Calculated properties

Ba₂MgS₃ (space group #62), evaluated at temperature T = 300 K | r2SCAN+rVV10 | heat-carrier mean free path (median): 41 nm | median velocity of the phonons responsible for heat conduction: 2.3 km s⁻¹ | median phonon lifetime (heat-carrying modes): 16 ps